Simulation summary

Within r²SCAN+rVV10, AuMgCsTe$_2$ in I$\bar{4}$m2 is found to have a density of 6.33 g/cm³, an energy above competing phases of 24 meV/atom and a cohesive energy of 3.16 eV/atom. Within r2SCAN, PbHfO$_3$ (lead hafnium oxide) in P4mm is found to have a density of 10.08 g/cm³ and a cohesive energy of 6.29 eV/atom. P-gold monobromide was studied in vdW-DF-cx, where its density equals 8.49 g/cm³ and its energy above competing phases equals 41 meV/atom. In the lab, AuBr (phase not stated) shows a density of 7.9 g/cm³. HgCs$_4$C$_{16}$ in P$\bar{3}$m1 was studied in PBEsol, where its density equals 3.36 g/cm³ and its states at Fermi level equals 0.43 per eV per atom. Be$_2$Pd$_2$Y in P4/mmm was studied in r2SCAN, where its density equals 7.03 g/cm³, its cohesive energy equals 4.57 eV/atom and its states at Fermi level equals 0.433 per eV per atom. ScOI in P4/nmm was studied in optB86b-vdW, where its density equals 5.00 g/cm³ and its energy above competing phases equals 32 meV/atom. Within r²SCAN+rVV10, BiBaPo$_2$Te in P2$_1$/m (no spin) is found to have a density of 7.83 g/cm³, a cohesive energy of 3.33 eV/atom and a states at Fermi level of 0.236 per eV per atom. Ta$_2$Hg$_3$O$_2$F$_8$ in P2$_1$/c was studied in r²SCAN+rVV10, where its density equals 7.48 g/cm³ and its cohesive energy equals 4.76 eV/atom. Within r2SCAN, NaBO$_2$ (sodium metaborate) in P2$_1$/c is found to have a density of 2.14 g/cm³, an energy above competing phases of 43 meV/atom and a cohesive energy of 5.63 eV/atom. In experiments on NaBO2 (hexagonal, R-3c), the density is 2.464 g/cm³. ordered Ga$_{0.5}$Al$_{0.5}$WO$_4$ in Cm was studied in r2SCAN, where its density equals 8.07 g/cm³ and its cohesive energy equals 6.20 eV/atom. Within PBEsol, Pt$_3$Na$_2$Se in R$\bar{3}$m is found to have a density of 11.12 g/cm³ and a states at Fermi level of 0.445 per eV per atom. Au$_{11}$Pt$_4$K$_3$ in P6/mmm was studied in r2SCAN, where its density equals 13.59 g/cm³, its energy above competing phases equals 75 meV/atom, its cohesive energy equals 3.64 eV/atom and its states at Fermi level equals 0.55 per eV per atom. Within r2SCAN, NaBiTi$_2$O$_6$ (NBT) in Amm2 is found to have a density of 5.89 g/cm³ and a cohesive energy of 5.63 eV/atom. As measured, Na0.5Bi0.5TiO3 (alloy, rhombohedral perovskite, R3c) has a density of 6.01 g/cm³ (ceramic, X-ray density, powder XRD Rietveld). CdSe2O5 in C2/c was studied in r2SCAN, where its density equals 4.79 g/cm³ and its cohesive energy equals 3.52 eV/atom. Within r2SCAN, Bi2HgSnF5 in P-1 is found to have a density of 7.62 g/cm³, an energy above competing phases of 55 meV/atom and a cohesive energy of 3.32 eV/atom. Within r2SCAN, Nb$_3$K$_3$RbSbO$_{12}$ in R$\bar{3}$m is found to have a density of 4.44 g/cm³, an energy above competing phases of 41 meV/atom and a cohesive energy of 5.44 eV/atom.